Simulation summary

Within DFT-PBEsol, the (100) surface of In2Ga2AlAs5 (I-4m2) (4.1 Å film) is found to have an ionization energy of 5.17 eV.
Within rMS-RPBEl, a neutral In-on-Ni antisite (site 1 of 2) in Ni6InSb (P-6m2) (24-atom cell, from the pure elements) (remark: doubtful: it includes the strain energy of another functional's geometry) is found to have a defect formation enthalpy ΔHf of 1.25 eV.
ordered Si₀.₅Ge₀.₂₅Sn₀.₂₅(1 0 0) (Fmm2) (H-terminated 12.1 Å slab) was studied in DFT-HSE06, where its calculated band-gap energy equals 1.12 eV.
Within HSE06+D3, a sheet of MgSn4ZnO6 (Cm) (2 layers) is found to have a calculated smallest valence-to-conduction band gap at the same k-point of 2.206 eV.
Within vdW-DF-C09, Tl₂HfCl₄IBr (Cm) is found to have a heat of formation of -1.70 eV atom⁻¹.
Neutral interstitial Ag (Agᵢ) in CaAgZnSi₂ (I-4m2) (25 atoms/cell) was studied in r2SCAN-L, where its D(E) averaged from about 0.4 eV below to about 0.4 eV above EF equals 0.176 states/eV per atom.
Within DFT-PBEsol, Ta substituting for Mo in Ti3MoSi4 (Pmmm) (1 in 4) is found to have a D(E) averaged from about 0.4 eV below to about 0.4 eV above EF of 0.618 states/eV per atom.
Neutral antisite Co on the Zr sublattice (Co_Zr) in Zr₂IrCo (R-3m) (32 atoms/cell) was studied in r2SCAN+rVV10, where its D(E) averaged from about 0.4 eV below to about 0.4 eV above EF equals 0.504 states/eV per atom, its spin polarisation in the vicinity of the Fermi level equals -4.63 %, its total spin magnetic moment of the cell equals 2.729 μ_B and its largest on-site spin moment equals 2.233 μ_B.